DFT results

| crystal | symmetry | system | theory | result | expt. |
|---|---|---|---|---|---|
| MoK2O4 | #227 | - | r²SCAN | density 3.24 g/cm³; cohesive energy 4.91 eV/atom | MoK2O4 (monoclinic, C2/m): density 3.105 g/cm³ (X-ray powder diffraction) |
| YRu2 | Fd-3m | no spin | r²SCAN | shear modulus 25 GPa; Young's modulus 71 GPa | - |
| V2Mg2O7 | #162 | - | r²SCAN | net moment 0.00 μB/atom | - |
| TcNa2F6 | #136 | - | r²SCAN | density 3.41 g/cm³; energy above competing phases -94 meV/atom; cohesive energy 4.32 eV/atom | - |
| MnCrTeO6 | Pc | double counting: following, kelvin: 600 | PBEsol+DMFT at 600 K, paramagnetic | gap of the paramagnet by DMFT 1.3 eV; paramagnet's largest lasting local moment along one axis by DMFT 3.9 μB; largest instantaneous local moment along one axis by DMFT 3.95 μB | - |
| Ti2Y2O4Se3 | #139 | - | HSE06 | computed band gap 1.55 eV | - |
| thortveitite-type Sc2Ge2O7 | - | - | PBE | energy of formation -2.51 eV/atom | - |
| LiBeCO3F | #159 | - | HSE06 | computed band gap 8.10 eV | - |
| Cs2GeF6 | #225 | - | r2SCAN+rVV10 | density 4.33 g/cm³; energy above competing phases -58 meV/atom; cohesive energy 4.28 eV/atom | density 4.1 g/cm³ (298 K) |
| PdMnRb2F6 | #123 | - | r2SCAN+U | computed band gap 1.55 eV | - |
| BiTi6Sb | #115 | ISPIN = 1 | PBE | energy of formation -0.25 eV/atom | - |
| Li6AlP3 | Imm2 | - | LAK | density 1.77 g/cm³; energy above competing phases 29 meV/atom | - |
| Ba3N2 | #167 | - | r2SCAN+rVV10 | bulk modulus 45 GPa | - |
| Mn2CoSb | F-43m | - | PBE | volume 13.4 Å³/atom | - |
| cubic CsClO4 | F-43m | - | HSE06 | computed band gap 7.39 eV | - |
| Au3K3Sb2 | #166 | - | HSE06, on r2SCAN's cells | HSE06 gap's slope with pressure -95.9 meV per GPa | - |